{"formula": "Zn4BeSe3Te2", "sg": "Imm2", "case": "-0.5% axial strain in the [010] direction", "xc": "r²SCAN+SOC", "E(ε) − E(0) [meV atom⁻¹]": 0.156, "uniaxial stress (tension positive) [GPa]": -0.421}